Mo3Ru5 (P-6m2), (11-20) surface, 6.8 Å film | HISS | calculated bandgap energy: 0.00 eV
Ti6CrMn3Ir2 (Amm2, No. 38) | PET-OMat-S (machine-learned potential) | enthalpy of formation: -0.53 eV atom⁻¹
ZrS2 (P21/m), (100) surface, 4.8 Å film | r2SCAN+rVV10 | CBM depth below vacuum: 5.02 eV
Mg2NiO3(11-20) surface (P-3m1, No. 164), film 8.9 angstroms in thickness | DFT (r2SCAN) | highest spin moment of any atom: 1.666 μB